5-layer stack of BN in Ab Bc Ab Bc Ca stacking, anion positions in capital letters, lowest atomic plane first
functional: r²SCAN+rVV10
lattice const. (fixed to the 1L value): 2.498 Å
dipole potential step (upper vacuum relative to lower vacuum): 239.7 mV
out-of-plane 2D polarization (positive upward): 2.122 pC/m

3L-MoS2 in the AbA-BcB-AbA configuration, anion positions in capital letters, lowest atomic plane first
functional: r²SCAN+rVV10
lattice const. (fixed to the 1L value): 3.171 Å
dipole potential step (upper vacuum relative to lower vacuum): 0.0 mV
out-of-plane 2D polarization (positive upward): 0.000 pC/m

5-layer stack of WS2 in AbA BaB AcA CaC AcA stacking, anion positions in capital letters, lowest atomic plane first
functional: DFT-LDA
remark: not checked against measurements
lattice const. (fixed to the 1L value): 3.131 Å
dipole potential step (upper vacuum relative to lower vacuum): -79.0 mV
out-of-plane 2D polarization (positive upward): -0.699 pC/m